amorphous In-Ga-Zn oxide (In:Ga:Zn = 1:1:2), nearest metal to an H on metal at an O vacancy holding one H (charge -1; with two electrons trapped on metals) by r2SCAN ΔSCF (remark: not checked against measurements; a learned potential made the glass; most sites may ionize in a larger cell; some sites include a lasting rearrangement of the glass; most sites are probably less stable than at charge +1) -> 1σ spread of the Ga 2p core-level binding-energy shift over 10 sites where that atom is Ga 0.24 eV
a-InGaZnO (In:Ga:Zn = 1:1:4), metal with a share of the trapped electrons at interstitial H (charge -1; with two electrons trapped on metals) by r2SCAN ΔSCF (remark: not checked against measurements; a learned potential made the glass; most sites may ionize in a larger cell; some sites aren't minima in HSE06; some sites include a lasting rearrangement of the glass; most sites are probably less stable than at charge +1) -> 1σ spread of the Ga 2p core-level binding-energy shift over 5 sites where that atom is Ga 0.43 eV
amorphous InGaO_x (In/Ga = 1/1), nearest metal to an H on metal at an O vacancy holding one H (charge +1) by HSE06 ΔSCF on r2SCAN geometries (remark: not checked against measurements; a learned potential made the glass; some sites include a lasting rearrangement of the glass) -> 1σ spread of the Ga 2p core-level binding-energy shift over 17 sites where that atom is Ga 0.30 eV
amorphous GaZnO_x (Ga/Zn = 1/5), metal with a share of the trapped electrons at interstitial H (charge -1; with two electrons trapped on metals) by HSE06 ΔSCF on r2SCAN geometries (remark: not checked against measurements; a learned potential made the glass; some sites may ionize in a larger cell; most sites include a lasting rearrangement of the glass; most sites are probably less stable than at charge +1) -> 1σ spread of the Ga 2p core-level binding-energy shift over 11 sites where that atom is Ga 0.29 eV